## N2 adsorbed on the Ru(0001) surface
rev-vdW-DF2 results
remark: this method missed its lab check on binding energies
adsorption Gibbs free energy ΔG_ads(T, p) at T = 200 °C and p = 10 Pa, harmonic approximation: 0.36 eV
adsorption Gibbs free energy ΔG_ads(T, p) at T = 300 °C and p = 10 Pa, harmonic approximation: 0.58 eV
adsorption Gibbs free energy ΔG_ads(T, p) at T = 400 °C and p = 10 Pa, harmonic approximation: 0.80 eV

## amorphous HfO2 film on amorphous InGaZn4O7, O atom (bonded to 1 Ga at 1.85 Å, 1 Zn at 1.96 Å and 1 In at 2.17 Å; 2.3 Å into the amorphous InGaZn4O7 from the interface) in a stack
PBEsol ΔSCF on HSE06 geometries results
remark: atoms' shifts narrowly missed their lab check; one small model of the interface
oxygen 1s binding energy minus its average over the interior of the amorphous InGaZn4O7 layer: 0.04 eV
ΔEB(O 1s, initial state) relative to the amorphous InGaZn4O7 interior mean: -0.02 eV
final-state term of ΔEB(O 1s) relative to the mean line inside the a-InGaZn4O7: 0.06 eV

## gas-phase reaction In(allyl) → In + allyl
PBE0-D3(BJ) results
remark: not checked against measurements; spin-orbit coupling is treated only roughly
bond dissociation enthalpy (BDE) at 298 K: 178.7 kJ/mol
entropy of reaction, ΔS_rxn (T = 298 K, P = 1 bar): 116 J/(mol K)

## NH3-induced Si–Si bond breaking in the water-solvated silicon model cluster SiH3-SiH3, 3 extra explicit H2O, [etchant] = 1 M, direct route, no adduct
DLPNO-CCSD(T)/CBS//B3LYP-D4 plus ωB97M-V/SMD solvation results
remark: this method missed its lab check
largest free energy barrier at 25 °C measured from the reactants or any preceding minimum: 155.9 kJ/mol
base-10 logarithm of the per-bond Eyring rate in s⁻¹ at 25 °C and an etchant concentration of 1 mol L⁻¹: -14.5